DFT results

1. HfV3N4 in Pmm2, on the lattice of HfNb3N4: rSCAN density of states within about 0.2 eV of the Fermi level 0.428 states/eV per atom, spin polarisation near the Fermi level 12.35 %, largest spin moment on one atom 1.781 μB
2. RbBr2 in I4/mmm: r²SCAN volume 40.6 Å³/atom
3. TaAgCo4 in F-43m: PET-OMat-S (machine-learned potential) formation energy -0.01 eV/atom
4. BaSbO3 in P-1: LDA (remark: doubtful) electron effective mass 0.28 m_e
5. W3Nb2MoRu3Ni3 in P-1: PET-OMat-S (machine-learned potential) shear modulus (Hill average) 95.63 GPa, Young's modulus (Hill average) 254.1 GPa, highest zone-centre vibration of the computed cell 250.5 cm⁻¹, energy of mixing from WMoRuNi and WNbRuNi in the Pmmm structure -0.381 meV/atom, Poisson's ratio (Hill average) 0.329, longitudinal speed of sound in a polycrystal 5.460 km/s
6. Be2Sn2P3As in C2, ε_biax = +2.4% in the (001) plane, all other strains zero: DD-r2SCANH theoretical smallest direct gap 1.752 eV
7. MgZr2O5 in Cmcm: rigid-ion Morse (force field) elastic Debye temperature 554.4 K
8. CaAgSeCl in R-3m: r2SCAN+D3(BJ) electron effective mass 0.38 m_e